Calculated properties

- Hf2TiRh9 (space group P-3m1, No. 164): rev-vdW-DF2 electronic DOS in a window of about ±0.4 eV centered on the Fermi energy 0.907 states/eV per atom